[PBE] wurtzite AlN (space group P63mc), -1% biaxial strain in the (0001) plane: ε(0) = 8.6 [experiment: unstrained AlN (wurtzite, P63mc): static permittivity = 9.14 (300 K, reflectivity)]
[PBEsol] MoFeIr₂B₂ (space group Pmn2₁), -1% isotropic strain within the (010) plane: lattice constant a = 3.302 Å, cell length b = 6.171 Å, unit-cell parameter c = 6.592 Å, crystal density = 13.79 g cm⁻³, mean nearest-neighbour (NN) spacing = 2.220 Å, distance from iridium to the closest atom in its first coordination shell = 2.113 Å